Computed values

Rb4PbO4 in P-1 by r²SCAN → vibrational Helmholtz energy A_vib at 50 K 33 meV/atom, vibrational Helmholtz energy A_vib at 100 K 27 meV/atom, vibrational Helmholtz energy A_vib at 200 K 3 meV/atom, vibrational Helmholtz energy A_vib at 298 K -31 meV/atom, vibrational Helmholtz energy A_vib at 600 K -178 meV/atom, vibrational Helmholtz energy A_vib at 1000 K -430 meV/atom
Ba2CdAs2 in Cmc21 by HSE06 + spin-orbit coupling → thermopower of the undoped material at 600 K assuming DOS-proportional scattering -812 μV/K, thermopower of the undoped material at 900 K assuming DOS-proportional scattering -559 μV/K